Simulation summary

HI on aluminum-terminated γ-TiAl(110) with a pre-existing iodine coverage of 7.3 atoms per nm², 1.37 nm² surface supercell by rev-vdW-DF2 (remark: the surface itself rearranges; the layer rearranges into a lower form than its reference; the layer has a lower arrangement that the search missed; the search may have missed a lower arrangement of the layer; may include a further rebuilding of the surface) => intramolecular I–H bond length of the adsorbed species 1.65 angstrom